Calculated properties

Q: What does r²SCAN+rVV10 give for Al3AsO6 in R-3?
A: The shear modulus μ is 50 GPa and the Young's modulus is 125 GPa.

Task: estimate the PBE result for NaOH in #87.
Answer: shear modulus μ 5.5 GPa and Young's modulus 15 GPa

Task: estimate the PBE result for FeSbS in #14.
Answer: shear modulus μ 87 GPa and Young's modulus 205 GPa

Task: estimate the r2SCAN result for WIrB4 in #59 (spin-unpolarized).
Answer: shear modulus μ 219 GPa and Young's modulus 533 GPa

Task: estimate the r²SCAN+rVV10 result for Rb4RaPu3O12 in #8.
Answer: shear modulus μ 20 GPa and Young's modulus 54 GPa

Q: What does r2SCAN give for NdMg3 in #225?
A: The shear modulus μ is 30.1 GPa and the Young's modulus is 72 GPa.

Q: What does PBE give for Ho2AlSi2 in #71?
A: The shear modulus μ is 59 GPa and the Young's modulus is 146 GPa.

Task: estimate the r2SCAN result for Li2BeSiO4 in #31.
Answer: shear modulus μ 65.8 GPa and Young's modulus 166 GPa

Task: estimate the r2SCAN result for NaLiTa2S4 in P-3m1.
Answer: shear modulus μ 61.5 GPa and Young's modulus 150 GPa

Task: estimate the r2SCAN result for MgMo2S4 in #2.
Answer: shear modulus μ 57 GPa and Young's modulus 142 GPa

Task: estimate the PBE result for TiBeB in #63.
Answer: shear modulus μ 31 GPa and Young's modulus 86 GPa

Task: estimate the r2SCAN result for NiCoF4 in #14.
Answer: shear modulus μ 55 GPa and Young's modulus 145 GPa

Task: estimate the r²SCAN+rVV10 result for GdPtZn2Ga2 in #63.
Answer: shear modulus μ 47.9 GPa and Young's modulus 124 GPa

Task: estimate the r2SCAN result for Ce2Ni2In in #127.
Answer: shear modulus μ 33.1 GPa and Young's modulus 88 GPa

Task: estimate the r2SCAN result for Li3Sc2Nb2C3 in #164.
Answer: shear modulus μ 31.3 GPa and Young's modulus 78.6 GPa

Q: What does r²SCAN+U give for CaFe2O4 in Pnma?
A: The shear modulus μ is 96.3 GPa and the Young's modulus is 245 GPa.

Q: What does r2SCAN give for Ta4NiBe in #97?
A: The shear modulus μ is 95.2 GPa and the Young's modulus is 249 GPa.

Q: What does r2SCAN give for Ca2EuB6 in #191?
A: The shear modulus μ is 94 GPa and the Young's modulus is 224 GPa.

Q: What does r²SCAN+rVV10 give for TlCrO2 in #11?
A: The shear modulus μ is 27 GPa and the Young's modulus is 66.2 GPa.

Task: estimate the r2SCAN result for WReC in P63/mmc.
Answer: shear modulus μ 172 GPa and Young's modulus 446 GPa

Q: What does r2SCAN give for GdRe4GeSi in #38?
A: The shear modulus μ is 100 GPa and the Young's modulus is 250 GPa.

Q: What does r2SCAN give for LuTc2 in P63/mmc?
A: The shear modulus μ is 25 GPa and the Young's modulus is 72 GPa.

Q: What does PBE give for ErOs2Si2 in #139?
A: The shear modulus μ is 83.4 GPa and the Young's modulus is 216 GPa.

Task: estimate the r2SCAN result for RuOs9 in R3m.
Answer: shear modulus μ 262 GPa and Young's modulus 651 GPa